[optB86b-vdW] stack of MoS2, MoS2 and WS2 (bottom to top) in AbA CaC BcB stacking, bottom-up stacking notation, uppercase anions, strained into a commensurate 1×1 cell (remark: not checked against measurements; this method probably binds layers somewhat too strongly): interlayer binding energy per interface = 25.19 meV/Å²
[LAK on r²SCAN geometries] amorphous oxide of In and Ga in the atomic ratio 1:1, Ga atom (bonded to 4 O; 3.96 Å from the defect) at interstitial H (charge +1; as a hydroxyl; nearest metals Ga at 2.4 Å, Ga at 2.7 Å, In at 2.8 Å, In at 2.8 Å and In at 2.8 Å) (remark: such values missed their lab check; a learned potential made the glass): NQCC C_Q for Ga-71 = -26.0 MHz
[PBEsol ΔSCF on r²SCAN+rVV10 geometries] clean Cu(111) surface, surface Cu atom (bonded to 9 Cu, and to N of the adsorbate; 0.1 Å above the adsorbate-free surface's top heavy atom) beside intact adsorbed SiH3(NEt2), adsorbate coverage of 1.14 per nm² (remark: its lab check passed, but had no case like this): Cu 2p3/2 core-level binding energy (CLBE, Fermi-level reference, aligned to one measured peak) = 932.61 eV, ΔBE(Cu 2p3/2) vs. the substrate peak = -0.20 eV
[PBE0-D3(BJ) on r²SCAN+rVV10 geometries] amorphous Y2O3, reaction Y-O + HCl → Y-Cl + H-O of one molecule with one Y-O bond, at one 2.22 Å bond picked as typical, with the attacked Y bonded to 6 O, and the leaving O to 4 Y at angles of 104°, 106° and 135° to the bond (remark: a learned potential made the glass; the molecule falls apart with no barrier; the attacked bond doesn't fully break): calculated Γ-point band gap of the product supercell = 6.06 eV
[harmonic transition-state theory on RPBE//rev-vdW-DF2] the reaction Ti(N(CH3)2)3(Cp)* + H* → Ti(N(CH3)2)3* + CpH* on Si-terminated C54-TiSi2(111) precovered with 13.2 H per nm², 1.82 nm² cell (remark: the surface itself rearranges; the layer rearranges into a lower form than its reference; the layer has a lower arrangement that the search missed; the search may have missed a lower arrangement of the layer; may include a further rebuilding of the surface; the barrier may be too low, as DFT didn't follow the whole path; only an estimate, as no saddle converged; may be too fast, as any rise to the separated fragments isn't counted): common logarithm of the rate constant of the forward reaction in s⁻¹ per site, at 200 °C and unit coverages = -4.6, common logarithm of the rate constant of the forward reaction in s⁻¹ per site, at 300 °C and unit coverages = -1.6, common logarithm of the rate constant of the forward reaction in s⁻¹ per site, at 400 °C and unit coverages = 0.5
[r²SCAN+rVV10//rev-vdW-DF2] the reaction CH3OH* → CH3O* + H* on Mo(321) precovered with 9.0 CO per nm², 1.11 nm² cell (remark: the same calculation in rev-vdW-DF2 missed its lab check on clean surfaces' barriers; the layer has a lower arrangement that the search missed; the layer rearranges into a higher form than its reference, and a lower one may exist; the search may have missed a lower arrangement of the layer): forward barrier Ea,fwd, referenced to the adsorbed reactant = 0.79 eV, ETS(covered) − ETS(clean), both relative to the gas phase = 0.45 eV
[r²SCAN+rVV10] 4-layer stack of WSi2N4 in AbBcBbA BcCaCcB CaAbAaC BcCaCcB stacking, stacking written from the bottom layer up, anion sites capitalized (remark: not checked against measurements): ΔV (electrostatic potential averaged over atomic sites, layer 2 − layer 1, counted from the bottom) = 135.1 mV, areal density of electrons transferred upward from layer 1 to layer 2 = -2.67 ×10¹² cm⁻², ΔV (electrostatic potential averaged over atomic sites, layer 3 − layer 2, counted from the bottom) = 130.9 mV, areal density of electrons transferred upward from layer 2 to layer 3 = -2.70 ×10¹² cm⁻², ΔV (electrostatic potential averaged over atomic sites, layer 4 − layer 3, counted from the bottom) = -131.7 mV, areal density of electrons transferred upward from layer 3 to layer 4 = 2.68 ×10¹² cm⁻²
[r2SCAN] amorphous phase of In-Ga-Zn-O with 2:1:1 cation stoichiometry, In atom (neighbours O at 2.13, 2.13, 2.21, 2.22, 2.28 and 2.30 Å; nearest metal Zn at 2.87 Å; 4.97 Å from the defect) at an O vacancy with one H 2.0 Å away (charge 0; as H on metal; the missing O was bonded to 1 In, 1 Ga and 1 Zn; the metals nearest to the vacant site are Ga at 1.7 Å, In at 2.3 Å, Zn at 2.6 Å, Zn at 2.9 Å and Ga at 3.4 Å) (remark: a learned potential made the glass; this form is never the stable one in HSE06): atomic s spin population ρs in the PAW sphere = 0.003 electrons, np↑ − np↓ within the atomic PAW sphere = 0.002 electrons, local d spin magnetization in the PAW sphere = 0.001 electrons